Task: estimate the r²SCAN+rVV10 result for clean C54-TiSi₂(001) with adsorbed OH (coverage 0.64 per nm², intact) (remark: not checked against measurements; the thin slab distorts; the surface is metastable, as it has a lower form).
Answer: ΔE_ads (negative means binding) -4.37 eV

Task: estimate the r²SCAN+rVV10//rev-vdW-DF2 result for ZnCl2 adsorbed on Ni(111) (remark: the same calculation in rev-vdW-DF2 missed its lab check; some starts fell apart, so it may be short-lived).
Answer: binding energy to the surface (negative if bound) -2.07 eV and energy of formation from Zn(s), HCl(g) and H₂(g) -2.79 eV

Q: What does RPBE-D3//r²SCAN+rVV10 give for HfCl4 adsorbed on amorphous Si3N4 with 4.3 NH2 and 4.3 NH per nm² (coverage 0.86 per nm², intact) (remark: not checked against measurements; one small patch, and a learned potential made the glass; the surface is metastable, as it has a lower form)?
A: The ΔE_ads (negative means binding) is -1.83 eV.

Task: estimate the RPBE-D3//r²SCAN+rVV10 result for MgCp2 adsorbed on bare α-Al2O3(0001) (coverage 0.73 per nm², intact) (remark: not checked against measurements; partly dissociated, with a bond stretched by over 18%).
Answer: ΔE_ads (negative means binding) -3.58 eV